Computed values

At the DFT (r2SCAN) level, CsKCd2Cl4Br2 (space group I4/mmm, #139) (remark: doubtful: the cell and its end members may not have kept one structure) shows a ΔE_mix vs. P4/mmm CsCdCl2Br and P4/mmm KCdCl2Br of 1.237 meV/atom.